P42/nmc tetragonal Hf<sub>0.5</sub>Zr<sub>0.5</sub>O<sub>2</sub>, Gd on 6.25% of cation sites, compensating O vacancies on 1.56% of O sites, -2% biaxial strain relative to the polar phase's (111) plane, lowest-energy orientation for this phase, one Hf<sub>15</sub>Zr<sub>15</sub>Gd<sub>2</sub>O<sub>63</sub> SQS cell; r2SCAN+rVV10 (remark: the tetragonal cell is distorted, and is tetragonal only on average); Gd effective coordination number: 7.8; average length of bonds to Gd: 2.346 Å; Hf effective coordination number: 6.4; average length of bonds to Hf: 2.117 Å; Zr effective coordination number: 6.6; average length of bonds to Zr: 2.149 Å
lone tungsten adatom on a pseudomorphic Au monolayer film on Ru(0001); r2SCAN+rVV10 (remark: functionals disagree on its spin; the added element's arrangement is assumed); closest Au separation at the diffusion saddle point (lowest-barrier hop): 2.68 Å; h<sub>TS</sub> of the easiest hop (zero at the clean surface's outermost atom): 2.19 Å; Bader charge at the transition state for the most favourable hop: 0.55 e; absolute Hirshfeld spin moment of the adatom at the saddle point of the easiest hop: 4.07 μ_B
the aqueous cleavage of the Si-Si bond of SiH2(OH)-Si(SiH3)3 (a cluster model of silicon) by OH⁻, 3 further explicit waters, etchant at 1 mol/L, associative path; r2SCAN-D4/SMD//B3LYP-D4 (remark: this method missed its lab check); largest free energy barrier at 25 °C measured from the reactants or any preceding minimum: 57.1 kJ mol⁻¹; lg(k/s⁻¹) per bond from Eyring theory at 25 °C and c(etchant) = 1 mol/L: 2.8
Ru_i in amorphous TiSi, inserted into the largest voids, then relaxed, average over sites; r2SCAN (remark: this method missed its lab check; a learned potential made the glass; a lower path may be missing; single hops understate the barrier to diffusion); lowest hopping barrier (single jump): 1.53 eV; dissolution energy at the saddle point of the lowest-barrier hop, relative to bulk Ru: 0.39 eV
wurtzite-type GaN with zinc substituted on 25% and tungsten on 8.33% of the cation sites, fully relaxed, single Ga<sub>32</sub>Zn<sub>12</sub>W<sub>4</sub>N<sub>48</sub> SQS; r2SCAN+rVV10; N effective coordination number: 3.8; average length of bonds to N: 1.951 Å
pseudomorphic Rh on monolayer h-BN; r2SCAN+rVV10 (remark: this method missed its lab check on wetting); differential formation energy per atom of monolayer 1, unstrained bulk metal reference (wetting if negative): 1.81 eV; energy per atom to add ML 2, referenced to strain-free bulk metal: 0.19 eV; energy per atom to add ML 3, referenced to strain-free bulk metal: 0.43 eV; change in surface free energy from the first ML at 0 K, with the metal chemical potential set to the bulk metal: 5.37 J/m^2; first-layer binding energy per atom with respect to isolated gas-phase atoms (positive if bound): 3.97 eV
H-terminated 4H-SiC(000-1), neutral P atom on Si's site, A = 0.98 nm² per surface cell; rev-vdW-DF2//r2SCAN+rVV10 (remark: r2SCAN+rVV10 missed its lab check; its electronic state is in doubt); ΔE<sub>seg</sub> from layer 6 to layer 2, negative when the atom prefers layer 2: 0.14 eV; E<sub>seg</sub>, 6th → 4th layer (negative if favorable): 0.02 eV
O vacancy binding two H atoms in amorphous In-Ga-O (In:Ga = 1:1), mean across sites; HSE06 (remark: a learned potential made the glass; not checked against measurements); reaction energy per H atom for vacancy filling by H<sub>2</sub> gas (negative if favourable), vacancy charge 0 empty and 0 filled, E<sub>F</sub> at the conduction band minimum: 0.07 eV; reaction energy per H atom for vacancy filling by H<sub>2</sub> gas (negative if favourable), vacancy charge +2 empty and 0 filled, E<sub>F</sub> at the conduction band minimum: 0.03 eV
(0001) surface of β-Si<sub>3</sub>N<sub>4</sub> bearing 6.0 NH<sub>2</sub> and 6.0 NH per square nanometer, band of the bend of NH bonded to Hf and Si (one mode per cell) at the reacting site after the step N-H* + Hf(NEtMe)4 → N-Hf(NEtMe)3* + HNEtMe, in-plane cell area of 1.5 nm²; r2SCAN+rVV10 (remark: the product may have lower forms); assigned motion's contribution to the vibrational band: 60 %
gaseous RhH3, name: rhodium trihydride; binary-encounter-Bethe (BEB) theory on Hartree-Fock orbitals with an ωB97M-V threshold (remark: not checked against measurements; Hartree-Fock's electronic state may differ from DFT's); maximum total electron-impact ionization cross section: 7.39 Å²; electron energy E<sub>max</sub> at peak ionization cross section: 74 eV
polar orthorhombic ZrO<sub>2</sub>, Pd incorporated on the Zr sublattice (Pd<sub>Zr</sub>), using elemental reference phases for the atomic chemical potentials; HSE06 (remark: a hybrid suits this metal reservoir poorly; not checked against measurements); midgap formation energy: 10.25 eV; most stable charge state with the Fermi level at midgap: -2 e; formation energy at the VBM for charge state +2: 9.41 eV; formation energy at the VBM for charge state +1: 10.21 eV; formation energy at the VBM for charge state 0: 11.09 eV; formation energy at the VBM for charge state -1: 13.10 eV
tetragonal SnO<sub>2</sub> (P42/mnm) with 4.17% of the Sn atoms replaced by As (1.1×10²¹ cm⁻³), periodic dopants in the neutral charge state, lattice vectors of the r2SCAN-relaxed undoped host, spin-orbit effects omitted; TASK on r2SCAN geometries (remark: not checked against measurements); calculated E<sub>g</sub> (undoped host): 2.653 eV
gas-phase reaction CuF → Cu + F; a collision-limit estimate on PBE0-D3(BJ) with Lindemann falloff (remark: not checked against measurements); decadic logarithm of the maximum rate coefficient in s⁻¹ at 300 °C in 100 Pa of N<sub>2</sub>: -28.1
adsorbate-free Mo(110), surface Mo atom (bonded to 10 Mo, and to Cl of the adsorbate; level with the adsorbate-free surface's top heavy atom; one of 7 alike) beside reacted Si2Cl6 (split into 2 × ClSi (on Mo) and 4 × Cl (on Mo)), coverage = 0.89/nm2; PBEsol ΔSCF on r2SCAN+rVV10 geometries (remark: its lab check passed, but had no case like this; other products may be lower); E<sub>B</sub>(Mo 3d5/2) (E<sub>F</sub> = 0, calibrated to one experimental line): 227.73 eV; molybdenum 3d5/2 core-electron binding energy shift (ΔCEBE) from the same level in the substrate: -0.17 eV
densified vitreous SiO<sub>2</sub>, one CO molecule, energetically preferred site in one glass model, centered 2.56 Å from the nearest atom of the unperturbed network, closest approach C–O at 2.69 Å; PBE0-D3(BJ) on r2SCAN+rVV10 geometries (remark: not checked against measurements; the glass is a bond-switching model); binding energy of the dissolved species in the host (free gas as zero, negative if bound): -0.04 eV
amorphous InGaZnO4, O atom (bonded to 3 In and 1 Zn; 3.19 Å from the defect) at interstitial H (charge -1; as a hydroxyl; nearest metals Zn at 2.4 Å, Zn at 2.4 Å, Zn at 2.4 Å, Zn at 2.9 Å and Zn at 3.0 Å); LAK on r2SCAN geometries (remark: such values missed their lab check; a learned potential made the glass; metals trap two of the electrons, and in HSE06 such forms are almost never as stable as charge +1; includes a lasting rearrangement of the glass; the sign means little, as η is near 1); NQCC C_Q for ¹⁷O: 2.73 MHz
Ta3AlC2 (space group P63/mmc); r2SCAN + Boltzmann transport (remark: this method missed its lab check); a-axis phonon-limited resistivity at 373 K: 31.9 uOhm cm; phonon-limited electrical resistivity along c at 373 K: 46.3 uOhm cm; direction-averaged phonon-limited resistivity at 373 K: 35.6 uOhm cm
perovskite polymorph of BaTiO<sub>3</sub>, coherent epitaxial (001) film on SrRuO<sub>3</sub> substrate, space group P4mm, axes a<sub>pc</sub> ≤ b<sub>pc</sub>; PBEsol on r2SCAN+rVV10 geometries (remark: this method missed its lab check); high-frequency dielectric constant along a: 6.29; electronic dielectric constant ε<sub>∞</sub> along b: 6.29; ε^∞_cc: 5.35
amorphous phase of In-Ga-Zn-O with 2:1:1 cation stoichiometry, Ga atom (bonded to 4 O; 3.90 Å from the defect) at an O vacancy (charge +2; the missing O was bonded to 3 In and 1 Zn; nearest metals In at 2.1 Å, In at 2.4 Å, Zn at 2.5 Å, In at 2.8 Å and Zn at 3.1 Å); r2SCAN (remark: such values missed their lab check; a learned potential made the glass; includes a lasting rearrangement of the glass); C_Q (e²qQ/h) of ⁷¹Ga: 14.9 MHz; quadrupolar asymmetry parameter η<sub>Q</sub>: 0.34
gaseous Mo(CO)2(PH3), name: dicarbonyl(phosphine)molybdenum; B2GP-PLYP-D3(BJ)//ωB97X-D3(BJ) (remark: not checked against measurements; a ground state's spin is unsure); IP_ad: 7.30 eV
gas-phase protolysis IrCp(CO)2 + HCl → IrCl(CO)2 + CpH; transition-state theory with Eckart tunneling on ωB97M-V//ωB97X-D3(BJ) (remark: this method missed its lab check on rates; a lower saddle may exist); log10(k<sub>∞</sub>/cm³ molecule⁻¹ s⁻¹) at 100 °C: -32.9; log10(k<sub>∞</sub>/cm³ molecule⁻¹ s⁻¹) at 200 °C: -28.8; log10(k<sub>∞</sub>/cm³ molecule⁻¹ s⁻¹) at 300 °C: -26.1; log10(k<sub>∞</sub>/cm³ molecule⁻¹ s⁻¹) at 400 °C: -24.2
Ge(001)-(2×1) with all other surface sites capped by Cl, reaction GeH4(g) → GeH3* + H* (dissociative adsorption) at the two atoms of one dimer (bare Ge and bare Ge), A = 2.56 nm² per surface cell; RPBE//r2SCAN+rVV10 (remark: r2SCAN+rVV10 missed its lab check on barriers; other bonds change too; the product isn't quite the equation's); reverse activation energy: 0.36 eV
amorphous In-Ga-Zn oxide (In:Ga:Zn = 2:1:2), In atom (with a share of the trapped electrons; neighbours O at 2.10, 2.24, 2.32, 2.39 and 2.43 Å; nearest metal In at 2.83 Å; 2.41 Å from the defect) at interstitial H (charge -1; as a hydroxyl; nearest metals Ga at 2.3 Å, In at 2.4 Å, In at 2.6 Å, Zn at 2.7 Å and In at 2.9 Å); LAK ΔSCF on r2SCAN geometries (remark: not checked against measurements; a learned potential made the glass; metals trap two of the electrons, and in HSE06 such forms are almost never as stable as charge +1; without the cell's charged background, about 0.2 eV higher per unit of positive charge); In 3d core-level binding energy shift relative to the In average in the defect-free film: -0.08 eV
amorphous GaZnO_x (Ga/Zn = 2/1), Zn atom (bonded to 4 O at 1.81 to 2.16 Å), quenched sample no. 2, free of defects; r2SCAN (remark: such values missed their lab check; a learned potential made the glass); C_Q (e²qQ/h) of ⁶⁷Zn: -42.0 MHz; quadrupolar asymmetry parameter η<sub>Q</sub>: 0.27